Simulation summary

## AgCd2GaS4 in Pmn21, Pb substituting for Ga, 1 in 4
r²SCAN+rVV10 results
net spin moment of the cell: 1 μB
largest spin moment on one atom: 0.173 μB

## (110) Hf2TiNi surface in P4/mmm, 4.4 Å film
PBEsol results
surface energy: 1.73 J/m2

## cubic perovskite potassium zinc fluoride, sodium on the potassium site (Na_K), 1 in 8
PBEsol results
lattice constant a: 4.050 Å
mean distance from the doped site to its 12 nearest neighbours: 2.831 Å
change in volume per atom: -0.612 %

## ZrAsS in Immm, (100) surface, 8.9 Å film
HSE06 results
work function: 4.14 eV

## TaVRuAl in F-43m, neutral tantalum vacancy (Vac_Ta), 32-atom cell, from the pure elements
MACE-MPA-0+D3(BJ) (machine-learned potential) results
defect formation energy: 1.97 eV

## V6Cr7 in R-3m
HSE06 results
density of states within about 0.4 eV of the Fermi level: 0.613 states/eV per atom

## Sn3PbSe2Te2 in Fmm2
PBEsol results
volume: 29.8 Å³/atom

## copper aluminum diselenide in P42/m, neutral selenium vacancy (V_Se), 32-atom cell, from the pure elements
r²SCAN+D3(BJ)-ATM results
defect formation energy: 2.60 eV

## (001) potassium hexafluoroarsenate surface in C2/m, 16.8 Å film
HSE12 results
calculated smallest direct gap: 9.075 eV

## K2NaInAs2 in C2/c, germanium on the arsenic site (Ge_As), 1 in 8
DD-RSH-CAM results
calculated widest gap near the Fermi level: 0.920 eV
calculated gap between filled and empty levels: 0.920 eV
net spin moment of the cell: 1 μB
largest spin moment on one atom: 0.353 μB

## Lu4Ru7Ge6 in Im-3m, neutral ruthenium-on-lutetium antisite (Ru_Lu), 34-atom cell
HISS results
density of states within about 0.4 eV of the Fermi level: 0.357 states/eV per atom

## (10-10) Ca2Pd surface in P-62m, 20.5 Å film
LDA results
density of states within about 0.2 eV of the Fermi level: 0.470 states/eV per atom

## MnCuIn2 in P4/mmm
PBEsol+SOC results
density of states within about 0.4 eV of the Fermi level: 0.448 states/eV per atom
largest spin moment on one atom: 3.018 μB
largest orbital moment on one atom, in size: 0.018 μB
energy of mixing from MnIn and CuIn in the P4/mmm structure: -33.03 meV/atom

## RhTeBr in P3m1, palladium on the rhodium site (Pd_Rh), 1 in 9
HSE06 results
calculated widest gap near the Fermi level: 0.726 eV
calculated gap between filled and empty levels: 0.000 eV

## Ta11CdSe24 in P31m
rVV10 results
density of states within about 0.4 eV of the Fermi level: 0.632 states/eV per atom

## (100) LaIrRhAs2 surface in P4/nmm, 8.6 Å film
r²SCAN results
mean distance to the nearest neighbour: 2.552 Å
distance between the film's outermost nuclei: 7.069 Å
shortest distance between two atoms: 2.399 Å

## (111) Rb2ReCl6 surface in Fm-3m, 11.5 Å film
r²SCAN results
remark: not the ground state
net moment: 0.33 μB/atom

## cubic calcium metasilicate perovskite, sulfur on the oxygen site (S_O), 1 in 24
HSE06 results
mean distance from the doped site to its 2 nearest neighbours: 2.095 Å
change in volume per atom: 4.628 %

## (101) TaIr4Al5 surface in P4/mmm, 8.7 Å film
r²SCAN results
mean distance to the nearest neighbour: 2.515 Å
distance between the film's outermost nuclei: 7.905 Å
shortest distance between two atoms: 2.447 Å

## (110) VMn2As surface in Fm-3m, 4.0 Å film
PBEsol+DMFT results
largest lasting moment of a d shell in the paramagnet: 1.286 μB
largest instantaneous moment of a d shell: 2.347 μB
mass enhancement of the quasiparticles: 2.466

## (100) Zr3SiN surface in Cmcm, 5.1 Å film
r²SCAN results
mean distance to the nearest neighbour: 2.305 Å
distance between the film's outermost nuclei: 3.829 Å
shortest distance between two atoms: 2.184 Å

## HfZrSSe3 in Cm, two-dimensional crystal, 1 layer
rVV10 results
cleavage energy: 0.38 J/m2

## Ti4Ni2P3 in Amm2
r²SCAN+rVV10 results
density of states within about 0.2 eV of the Fermi level: 0.509 states/eV per atom

## Ti8Ta in I4/mmm
MACE-MPA-0 (machine-learned potential) results
remark: doubtful: it relaxed to a cell whose proportions differ from the given one's by over 8%
lowest optical phonon at the zone centre (negative if imaginary): 68.27 cm⁻¹

## InGa4Al3As8 in Pm, tin on the aluminum site (Sn_Al) (site 1 of 3), 1 in 6
HSE06 results
calculated widest gap near the Fermi level: 1.100 eV
calculated gap between filled and empty levels: 0.000 eV

## trigonal silver fulminate (AgNCO), antimony on the carbon site (Sb_C), 1 in 6
PBEsol results
calculated gap between filled and empty levels: 0.000 eV

## TiV3B4 in Cm
PBEsol results
remark: doubtful: it relaxed to a cell whose proportions differ from the given one's by over 8%
volume: 9.2 Å³/atom

## NpSbSe in P4/nmm, As substituting for Se, 1 in 8
LDA results
density of states within about 0.4 eV of the Fermi level: 2.138 states/eV per atom
spin polarisation near the Fermi level: 89.01 %
net spin moment of the cell: 29.59 μB
largest spin moment on one atom: 3.481 μB

## (100) MgAg2GeS4 surface in I-4, 14.1 Å film
HSE06 results
ionization energy: 6.76 eV

## C15 ZrMo2
MS-PBEl results
reflectance at 589 nm: 65.10 %
refractive index at 589 nm: 4.297
extinction coefficient at 589 nm: 4.603
refractive index at 193 nm: 1.050
extinction coefficient at 193 nm: 2.832

## Co4Al3Ge in Pmmm, neutral Co vacancy (next to 6 Al, 6 Co and 2 Ge), 32-atom cell
PBEsol results
density of states within about 0.4 eV of the Fermi level: 0.535 states/eV per atom
spin polarisation near the Fermi level: 10.04 %
net spin moment of the cell: 2.405 μB
largest spin moment on one atom: 0.377 μB

## (100) Mn2Fe5Al surface in I4/mmm, 7.7 Å film
HSE06 results
net moment: 2.61 μB/atom